the reaction CH3CCCCH* + O* → CH2CCCCH* + OH* on Mo(110) / optB88-vdW//rev-vdW-DF2 (remark: the same calculation in rev-vdW-DF2 missed its lab check) / E_act vs. separately adsorbed reactants 1.66 eV
c-[C(C(C)(CH3))CHCHC(CH2)CHCH]* + O* → c-[C(C(C)(CH3))CHCC(CH2)CHCH]* + OH* on Ru(0001) / RPBE//rev-vdW-DF2 / E_act vs. separately adsorbed reactants 1.90 eV